Calculated properties

| Compound | Space group | Case | Theory | Remark | Result |
|---|---|---|---|---|---|
| CaNi4O8 | R-3m | -1% uniaxial strain along [0001] | PET-OMat-S (machine-learned potential) | - | energy relative to the unstrained cell 0.416 meV/atom; uniaxial stress, positive in tension -1.132 GPa |
| Li2CuSb | F-43m | - | DFT (PBEsol) | - | Poisson's ratio (Hill average) 0.230; longitudinal speed of sound in a polycrystal 4.518 km/s; transverse speed of sound in a polycrystal 2.674 km/s; elastic Debye temperature 355.3 K |
| Hg2SeS | Cmmm | - | PET-OMat-S (machine-learned potential) | - | energy of formation -0.1 eV/atom |
| Zn3CdSSe2Te | Pm | - | Stillinger-Weber (force field) | - | bulk modulus 72 GPa |
| SrHgF4 | P4/mmm | 1 + 1 superlattice | HLE17 | - | mean electron mass 0.70 m_e |
| LiScCl4 | P2/m | - | r2SCAN+D3(BJ) | - | lowest optical phonon at the zone centre (negative if imaginary) 101.1 cm⁻¹ |
| K5NaO2Po | P4/mmm | - | DFT (PBEsol) | without LO-TO splitting | top optical phonon 410 cm-1 |
| HfZrSe2Te2 | P-3m1 | +0.5% biaxial strain in the (0001) plane | r2SCAN+D3(BJ) | - | lattice constant a 3.864 Å; lattice constant c 13.04 Å; density 6.722 g/cm³; mean distance to the nearest neighbour 2.789 Å; shortest distance from Hf to its first shell of neighbours 2.693 Å; longest distance from Hf to its first shell of neighbours 2.693 Å |
| Ti2TaPd3Ge3 | Amm2 | - | r2SCAN+SOC | - | density of states within about 0.2 eV of the Fermi level 0.464 states/eV per atom |
| In4AlAs3Sb2 | R3m | +1.5% biaxial strain in the (0001) plane | DFT (r2SCAN) | - | strain normal to the (0001) plane -0.837 % |
| TiIrCu | Cmcm | at 7.5 GPa | v2-sregTM | - | calculated band gap 0.0 eV |
| MnNiCu2 | I4/mmm | - | DFT (r2SCAN) | - | net moment 1.1 μB/atom |